Calculated properties

Crystal; Symmetry; System; Theory; Remark; Result
amorphous InGaZnO4 (cooled at 3 K/ps); -; "O atom (bonded to 1 In, 1 Ga and 2 Zn; 2.79 Å from the defect) at interstitial H (charge -1; as H on metal; nearest metals Zn at 1.7 Å, In at 1.8 Å, In at 2.8 Å, Ga at 3.3 Å and Zn at 3.5 Å)"; r²SCAN; "such values missed their lab check; a learned potential made the glass; usually not the lowest form at this charge"; "quadrupole coupling C_Q of ¹⁷O -2.98 MHz; field-gradient asymmetry η 0.87"
gas-phase reaction BH2(NHtBu) → BH2(NH2) + Me2C=CH2; -; -; CCSD(T)//PBE0-D3(BJ); not checked against measurements; activation enthalpy at 298 K (one step) 344.0 kJ/mol
cyclo[CH2CH2CH2CHCHCH] on the Si termination of tetragonal MoSi2(112); -; -; optB88-vdW//rev-vdW-DF2; the same calculation in rev-vdW-DF2 missed its lab check; formation energy (against CH4(g) and H2(g)) 4.28 eV
α-phase Al2O3(0001) surface after hydroxylation, with an areal density of bridging OH of 15.3 nm⁻²; -; reaction O-H* + Ir(acac)3 → O-Ir(acac)2* + Hacac (first ligand exchange), lateral cell area of 1.37 nm²; rev-vdW-DF2//r2SCAN+rVV10; "r2SCAN+rVV10 missed its lab check on barriers; a higher saddle may lie on the way; a structure isn't fully relaxed; crowded by its periodic images"; transition-state energy (relative to the separated reactants) 0.50 eV
4H-silicon carbide; P6_3mc, #186; fluorine-boron pair (F_i–B_Si), ground-state configuration in each charge state; HSE; not checked against measurements; "change in formation energy at a hydrostatic volume change of -1.5% (charge 0) 85 meV; change in formation energy at a hydrostatic volume change of +1.5% (charge 0) -84 meV; change in formation energy at -2% biaxial strain in the (001) plane (charge 0) -346 meV; change in formation energy at +2% biaxial strain in the (001) plane (charge 0) 299 meV; change in formation energy at -1% strain under uniaxial stress along [100] in the most favourable orientation (charge 0) -78 meV; change in formation energy at +1% strain under uniaxial stress along [100] in the most favourable orientation (charge 0) 52 meV"
gaseous Nb(NtBu)F3; -; name: (tert-butylimido)trifluoroniobium; ωB97M-V//ωB97X-D3(BJ); -; "Nb 4d share of the extra electron's orbital in the relaxed anion 63 %; Nb 5s share of the extra electron's orbital in the relaxed anion 17 %; F 2p share of the extra electron's orbital in the relaxed anion 9 %; N 2p share of the extra electron's orbital in the relaxed anion 4 %; share of the extra electron's orbital in the relaxed anion that lies outside the free atoms' occupied shells 5 %; root-mean-square radius of the extra electron's orbital in the relaxed anion 1.6 Å"
SiBr4 adsorbed on the Si-terminated (112) surface of tetragonal WSi2; -; -; rev-vdW-DF2; -; longest Br-Si bond length within the adsorbate 2.22 Å
gas-phase reaction SiCl3N(C(CH3)(NCH(CH3)2))(CH(CH3)2) → SiCl3N(C(CH3)(NCHCH3))(CH(CH3)2) + CH3; -; -; a collision-limit estimate on ωB97M(2)//PBE0-D3(BJ) with Lindemann falloff; not checked against measurements; log10 of an upper bound on the rate constant in s⁻¹ (300 °C, in 100 Pa of N2) -10.4
dissociation of adsorbed SiCl2F2 into SiClF2* and Cl* on Si-terminated TaSi2(10-12); -; -; optB88-vdW//rev-vdW-DF2; not checked against measurements; reaction energy (each species adsorbed separately) -0.84 eV
CoSi (cobalt monosilicide); P2_13, #198; exactly stoichiometric; r2SCAN + transition-state theory with r2SCAN vibrations; "this method missed its lab check on diffusion in compounds; a lower path may exist"; "Arrhenius activation energy at 300 °C of the net-transport (not tracer) diffusivity of Co 3.38 eV; log10 of the net-transport (not tracer) diffusivity of Co in cm²/s at 100 °C -46.6; log10 of the net-transport (not tracer) diffusivity of Co in cm²/s at 300 °C -30.7; log10 of the net-transport (not tracer) diffusivity of Co in cm²/s at 400 °C -26.3; prefactor of the net-transport (not tracer) diffusivity of Co 0.09 cm²/s; activation volume of the net-transport (not tracer) diffusivity of Co 2.02 atomic volumes"
gas-phase reaction InMe3(PMe3) → InMe3 + PMe3; -; -; PBE0-D3(BJ); -; "In-P distance to the leaving ligand in the reactant 2.715 Å; total Wiberg-Mayer bond order to the leaving ligand 0.53; relaxed force constant of the bond that breaks 52 N/m; Bader charge on the leaving ligand in the reactant 0.17 e; electronic dissociation energy to unrelaxed fragments 95 kJ/mol"
SiH4 adsorbed on the clean Ni(100) surface; -; coverage 1.04 per nm², reacted: split into SiH (on Ni) and 3 × H (on Ni), 3 Si-H bonds opened; rev-vdW-DF2; the same calculation in r2SCAN+rVV10 missed its lab check; reactive adsorption energy from the gas (negative if exothermic) -3.22 eV
tetragonal (P42/nmc) HfO2 with Y on 6.25% of the cation sites and compensating vacancies on 1.56% of the O sites; -; clamped to the polar phase's (111) plane at +1% biaxial strain, in its own lowest orientation, one quasi-random Hf30Y2O63 cell; r²SCAN; "not checked against measurements; the tetragonal cell is distorted, and is tetragonal only on average"; mean optical permittivity 4.64
[VOCl2(OH)(H2O)2]⁰(aq); -; singlet with a distorted octahedral ligand arrangement; ωB97M-V/SMD//B3LYP-D4 with no outer waters; -; "intrinsic atomic orbital charge on V 1.31 e; mean intrinsic atomic orbital charge per Cl ligand -0.49 e; intrinsic atomic orbital charge on the oxo ligand -0.35 e; mean intrinsic atomic orbital charge per water ligand 0.13 e; intrinsic atomic orbital charge on the hydroxide ligand -0.23 e; intrinsic atomic orbital charge on the most positive H 0.435 e"
unsupported 6-cation-layer ZrO2 (001) slab cleaved from the tetragonal P42/nmc phase; -; orientation referred to a 3.6 Å × 3.6 Å × 5.2 Å cell, in-plane strain ε_xx = ε_yy = -1.5%, uncovered faces; r2SCAN on r2SCAN+rVV10 geometries; not checked against measurements; "surface energy (mean of both faces, relative to the equally strained crystal) 1.4 J/m²; energy relative to the bulk monoclinic (P21/c) phase without strain 468.4 meV per cation; energy of the equally strained crystal that it was cut from relative to the bulk monoclinic (P21/c) phase without strain 115.0 meV per cation; magnitude of the difference between its faces' vacuum levels 0.00 eV"
OH adsorbed on the Al-terminated RuAl(100) surface; -; -; rev-vdW-DF2; -; "shortest bond from adsorbate O to surface Al 1.98 Å; O-H bond length within the adsorbate 0.98 Å"